## isolated Zn adatom on single-layer WSe2, before reaction with the surface
r2SCAN+rVV10 results
remark: this method missed its lab check
atomic binding energy to the surface, referenced to the atom in vacuum (positive if bound): 0.18 eV

## isolated Ru adatom on H-terminated Si(100)-(2×1) (one H per dimer atom), surface reaction allowed
HSE06+D3(BJ)//r2SCAN+rVV10 results
remark: the same calculation in r2SCAN+rVV10 missed its lab check; an atom lies within the surface; it reacts with the surface, and a lower structure may well be missing
atomic binding energy to the surface, referenced to the atom in vacuum (positive if bound): 4.17 eV